First-principles data

Task: estimate the r2SCAN+U result for La2CuNiO6 (lanthanum copper nickel oxide) (space group P-1, No. 2).
Answer: ΔEf -2.39 eV atom⁻¹

Task: estimate the r2SCAN+U result for MnCr2IrO8 (space group Cmmm).
Answer: stiffness coefficient c44 143 GPa, stiffness coefficient c55 110 GPa and stiffness coefficient c66 34.2 GPa

Q: What does r2SCAN+U give for PbCu3V2O8Cl2 (space group Ibam)?
A: The per-atom electron population of the occupied V(3d) states is 2.9, the occupied V 3d band centre relative to the VBM is -3.67 eV, the per-atom electron population of the occupied O(2p) states is 4.9, the occupied O 2p band centre relative to the VBM is -2.98 eV, the per-atom electron population of the occupied Cl(3p) states is 5.6 and the occupied Cl 3p band centre relative to the VBM is -1.37 eV.

Q: What does r²SCAN give for As4NiPd3Ti2Zr (space group Pm, No. 6)?
A: The electric field gradient Vzz at Zr is -3.63 ×10²¹ V/m², the asymmetry parameter η of the Zr EFG tensor is 0.06, the unsigned quadrupole coupling constant (QCC) of Zr is 15.4 MHz, the highest NQR transition frequency for Zr is 4.63 MHz, the electric field gradient Vzz at Ni is -0.68 ×10²¹ V/m² and the asymmetry parameter η of the Ni EFG tensor is 0.68.

Q: What does r²SCAN give for CaPtAl4 intermetallic (space group Pmma, No. 51)?
A: The avg. Bader charge (Ca) is 1.32 e, the avg. Bader charge (Pt) is -4.75 e and the avg. Bader charge (Al) is 0.86 e.

Task: estimate the r²SCAN result for Hf2FeAg (space group P4/mmm).
Answer: elastic shear modulus 41.8 GPa, Young's modulus 113 GPa, Poisson ratio 0.35, mass density 12.2 g/cm^3, bulk modulus (K) 127 GPa and AU 0.53

Q: What does r²SCAN give for Sr2MgIn3Sn4 intermetallic (space group P-4m2, No. 115)?
A: The reflectance (λ = 450 nm) is 61 %, the reflectance (λ = 550 nm) is 62 %, the reflectance (λ = 633 nm) is 57 % and the reflectance (λ = 650 nm) is 56 %.

Task: estimate the r²SCAN result for BaPdSi (barium palladium silicide) (space group P21/c, No. 14).
Answer: V/N 25.8 A^3/atom